Calculated properties

formula; symmetry; method; result
wurtzite magnesium sulfide; P6_3mc; DFT-PBE; "shear modulus (Hill average) 19.46 GPa; Young's modulus (Hill average) 52.31 GPa; elastic constant C11 84.56 GPa; elastic constant C12 46.51 GPa; elastic constant C13 39.99 GPa"
Ga2SeS; P-6m2; SevenNet-0+D3(BJ) (machine-learned potential); "shear modulus (Hill average) 13.40 GPa; Young's modulus (Hill average) 34.51 GPa; elastic constant C11 73.93 GPa; elastic constant C12 29.18 GPa; elastic constant C13 5.71 GPa; elastic constant C33 37.92 GPa"